Calculated properties

Within LDA on r2SCAN+rVV10 geometries, a free-standing (011) slab of polar orthorhombic (Pca21) ZrO2 with 4 cation layers (polar axis c, bare, faces named by its polarization as cut) (remark: not checked against measurements) is found to have an energy of the crystal that it was cut from relative to the bulk monoclinic (P21/c) phase of 40.1 meV per cation.
Within r2SCAN on r2SCAN+rVV10 geometries, a free-standing (100) film of 4 cation layers cut from polar orthorhombic (Pca21) Hf0.5Zr0.5O2 (polar axis c, Hf and Zr in alternate planes, bare) (remark: not checked against measurements) is found to have an energy of the crystal that it was cut from relative to the bulk monoclinic (P21/c) phase of 54.6 meV per cation.
a free-standing (011) film of 8 cation layers cut from polar orthorhombic (Pca21) HfO2 (polar axis c, with 1 HCl taken up on each face per 37 Å² cell) was studied in one-shot HSE06 on r2SCAN+rVV10 orbitals and geometries (remark: not checked against measurements), where its energy of the crystal that it was cut from relative to the bulk monoclinic (P21/c) phase equals 71.9 meV per cation.